We ran r²SCAN on a neutral B vacancy in CaYPd8B2 (space group P-31m) (36-atom cell) and found that its average outward relaxation of the first-neighbor shell around the defect is -0.001 Å and its maximum host-atom displacement Δr_max is 0.128 Å.
When a neutral tellurium vacancy (VTe) (site 1 of 7) in CdSeTe7Zn7 (space group No. 6) (32-atom cell) is calculated with r²SCAN, the average outward relaxation of the first-neighbor shell around the defect is -0.256 Å and the maximum host-atom displacement Δr_max is 1.020 Å.
We ran r²SCAN on a neutral platinum vacancy (VPt) in Pt2Te3 (space group No. 167) (30-atom cell) and found that its average outward relaxation of the first-neighbor shell around the defect is -0.039 Å and its maximum host-atom displacement Δr_max is 0.220 Å.
When a neutral scandium vacancy (VSc) in Al3Co4Sc (space group No. 123) (32-atom cell) is calculated with r²SCAN, the average outward relaxation of the first-neighbor shell around the defect is -0.051 Å and the maximum host-atom displacement Δr_max is 0.073 Å.
When a neutral zirconium vacancy (VZr) in MoSi6Zr2 (space group No. 21) (36-atom cell) is calculated with r²SCAN, the average outward relaxation of the first-neighbor shell around the defect is -0.072 Å and the maximum host-atom displacement Δr_max is 0.181 Å.
When a neutral Nb-on-Mg antisite in MgNbOsGa (space group F-43m) (32-atom cell) is calculated with r²SCAN, the average outward relaxation of the first-neighbor shell around the defect is 0.004 Å and the maximum host-atom displacement Δr_max is 0.018 Å.
We ran r²SCAN on a neutral tantalum vacancy (VTa) (next to 4 As and 2 P) in AsNb3P5Ta3 (space group No. 1) (48-atom cell) and found that its average outward relaxation of the first-neighbor shell around the defect is -0.062 Å and its maximum host-atom displacement Δr_max is 0.085 Å.
When a neutral palladium vacancy (VPd) (site 3 of 3) in AuPd5 (space group No. 12) (36-atom cell) is calculated with r²SCAN, the average outward relaxation of the first-neighbor shell around the defect is -0.038 Å and the maximum host-atom displacement Δr_max is 0.070 Å.
We ran r²SCAN on neutral antisite silver on the tellurium sublattice (AgTe) in AgSc6Te2 (space group No. 189) (27-atom cell) and found that its average outward relaxation of the first-neighbor shell around the defect is -0.022 Å and its maximum host-atom displacement Δr_max is 0.061 Å.
When a neutral tungsten vacancy (VW) in GeW3 (space group No. 223) (32-atom cell) is calculated with r²SCAN, the average outward relaxation of the first-neighbor shell around the defect is -0.049 Å and the maximum host-atom displacement Δr_max is 0.160 Å.
When a neutral Pt vacancy in Pt3In (space group P63/mmc) (24-atom cell) is calculated with r²SCAN, the average outward relaxation of the first-neighbor shell around the defect is -0.047 Å and the maximum host-atom displacement Δr_max is 0.131 Å.
When a neutral Ag vacancy (site 2 of 2) in VPd12Ag3 (space group P4/mmm) (32-atom cell) is calculated with r²SCAN, the average outward relaxation of the first-neighbor shell around the defect is -0.046 Å and the maximum host-atom displacement Δr_max is 0.084 Å.
We ran r²SCAN on a neutral zirconium vacancy (VZr) (site 2 of 2) in AlC2SbZr4 (space group No. 187) (32-atom cell) and found that its average outward relaxation of the first-neighbor shell around the defect is 0.122 Å and its maximum host-atom displacement Δr_max is 0.244 Å.
When a neutral lanthanum vacancy (VLa) (8-fold site) in Ga4La3Y (space group No. 123) (32-atom cell) is calculated with r²SCAN, the average outward relaxation of the first-neighbor shell around the defect is -0.659 Å and the maximum host-atom displacement Δr_max is 0.659 Å.
We ran r²SCAN on a neutral Ir vacancy in YIrGe (space group Pnma) (24-atom cell) and found that its average outward relaxation of the first-neighbor shell around the defect is 0.039 Å and its maximum host-atom displacement Δr_max is 0.175 Å.
We ran r²SCAN on neutral antisite zinc on the magnesium sublattice (ZnMg) in MgO4SiZn (space group No. 26) (28-atom cell) and found that its average outward relaxation of the first-neighbor shell around the defect is 0.024 Å and its maximum host-atom displacement Δr_max is 0.065 Å.
We ran r²SCAN on a neutral La-on-Ba antisite (site 2 of 2) in Ba3LaSn2O9 (space group P-3m1) (30-atom cell) and found that its average outward relaxation of the first-neighbor shell around the defect is -0.042 Å and its maximum host-atom displacement Δr_max is 0.251 Å.
We ran r²SCAN on neutral antisite lanthanum on the strontium sublattice (LaSr) in LaO6SbSr2 (space group No. 14) (40-atom cell) and found that its average outward relaxation of the first-neighbor shell around the defect is -0.098 Å and its maximum host-atom displacement Δr_max is 0.260 Å.
When a neutral calcium vacancy (Vac_Ca) in Ca2Ir3V (space group No. 194) (36-atom cell) is calculated with r²SCAN, the average outward relaxation of the first-neighbor shell around the defect is -0.050 Å and the maximum host-atom displacement Δr_max is 0.744 Å.
We ran r²SCAN on a neutral Ti vacancy in TiIr4Zn2Ga (space group P4/mmm) (32-atom cell) and found that its average outward relaxation of the first-neighbor shell around the defect is -0.011 Å and its maximum host-atom displacement Δr_max is 0.045 Å.
When a neutral germanium vacancy (VGe) (site 2 of 3) in AuGe4Pt3Sr2 (space group No. 115) (30-atom cell) is calculated with r²SCAN, the average outward relaxation of the first-neighbor shell around the defect is 0.107 Å and the maximum host-atom displacement Δr_max is 0.196 Å.
We ran r²SCAN on a neutral Ta-on-Al antisite in TaIrAl (space group P-62m) (27-atom cell) and found that its average outward relaxation of the first-neighbor shell around the defect is 0.027 Å and its maximum host-atom displacement Δr_max is 0.262 Å.
When a neutral aluminum vacancy (VAl) (14-fold site) in Al3CuPd2 (space group No. 164) (36-atom cell) is calculated with GGA-PBEsol, the average outward relaxation of the first-neighbor shell around the defect is -0.043 Å and the maximum host-atom displacement Δr_max is 0.194 Å.
We ran GGA-PBEsol on a neutral Te vacancy (site 1 of 3) in Zn2SeTe (space group Cm) (36-atom cell) and found that its average outward relaxation of the first-neighbor shell around the defect is -0.349 Å and its maximum host-atom displacement Δr_max is 0.736 Å.